Computed values

| compound | symmetry | system | method | result |
|---|---|---|---|---|
| Cs2I6InK | Fm-3m | +1.2% isotropic strain within the (001) plane | GGA-PBE | strain-induced change in total energy 1.496 meV/atom; ⟨σ∥⟩ (tension positive) 0.403 GPa |
| Hg3SeTe2 | P3m1 | - | PET-OMat-S (machine-learned potential) | formation energy from the elements -0.2 eV per atom |